Calculated properties

According to r²SCAN+rVV10 shifted to the HSE06 gap, C13H17NO2Se (space group P-1) has a threshold energy for direct absorption of 1 per micrometer of 3.10 eV, a calculated blueshift of the absorption onset from the bandgap of 0.13 eV, a threshold energy for direct absorption of 10 per micrometer of 3.64 eV, a direct-transition absorption coefficient α(589 nm) of 0.00 per μm and a photovoltaic efficiency limit of a 0.5 μm film from direct optical transitions of 2.5 %.
According to r²SCAN+rVV10, hexagonal Ge2Sb2Te5 (space group P-3m1) has a mean net atomic charge of Ge from Bader analysis of 0.35 e, a mean net atomic charge of Sb from Bader analysis of 0.55 e and a mean net atomic charge of Te from Bader analysis of -0.36 e.